Calculated properties

PBEsol run on BaMg2Zn2Ge2 [R-3m], (11-20) face, 4.5 Å slab finished: ionisation energy = 3.47 eV
r2SCAN+rVV10 run on 6R-TaSe2 [R3m], Re substituting for Ta (Re_{Ta}) (site 2 of 2), site fraction 1/8 finished: density of states within about 0.4 eV of the Fermi energy = 0.344 states/eV per atom
TM run on ZrWMoN2 [Cc] finished: density of states within about 0.2 eV of the Fermi energy = 0.420 states/eV per atom
HSE06 run on Ba2MgBi2 [Cmc21], (100) face, 9.9 Å slab finished: E_surf = 0.62 J m⁻²
PET-OMat-S (machine-learned potential) run on Ga3Al5N7As [Cm], Sn substituting for Ga (Sn_{Ga}) (site 1 of 3), site fraction 1/6 finished: substitution energy E_sub = 2.42 eV
vdW-DF-cx run on YPdZn4 [F-43m], Hf substituting for Y (Hf_{Y}), site fraction 1/4 (remark: doubtful: it includes the strain energy of another functional's geometry) finished: substitution energy E_sub = 1.29 eV
TPSSh run on Mg3BeCd2Se6 [P1] (remark: doubtful: it includes the strain energy of another functional's geometry) finished: ΔH_mix relative to Be2CdSe3 (Cc) and Mg2CdSe3 (Cc) = 13.94 meV atom⁻¹
r2SCAN+rVV10 run on ordered In0.2Ga0.8P0.8As0.2 [R3m] finished: electron effective mass = 0.15 m0